The (1 1 0) face of Sc3Te4 (space group #12) (11.6 Å thick film) was studied in SOGGA, where its calculated band gap equals 0.00 eV.